Task: estimate the PBEsol result for Pr<sub>2</sub>HfN<sub>2</sub>S<sub>2</sub> (space group I4/mmm).
Answer: electronic density of states near the Fermi level (within about 0.2 eV) 2.304 states/eV per atom, spin polarisation in the vicinity of the Fermi level 100 % and maximum site-projected spin moment 1.915 Bohr magnetons

Task: estimate the SCAN result for InAl<sub>3</sub>BP<sub>5</sub> (space group Cm).
Answer: hole effective mass m<sub>h</sub>* harmonically averaged over directions 0.342 mₑ

Task: estimate the BEEF-vdW result for Y<sub>2</sub>ScZn<sub>6</sub>Al<sub>6</sub> (space group Fmmm) (+2.4% uniaxial strain along [001]).
Answer: electronic density of states near the Fermi level (within about 0.4 eV) 0.296 states/eV per atom

Q: What does HSE06+D3(BJ) give for C<sub>4</sub>H<sub>16</sub>Cl<sub>6</sub>N<sub>2</sub>Pt (space group Immm) (-2.4% uniaxial strain along [100], other dimensions held)?
A: The theoretical band gap E<sub>g</sub> is 3.5 eV.